Compound	Symmetry	Functional	Elastic constant C44 [GPa]	Poisson's ratio (Hill average)
InLi$_{4}$Ge	P$\bar{6}$m2	PET-MAD-S 1.6 (machine-learned potential)	3.98	0.307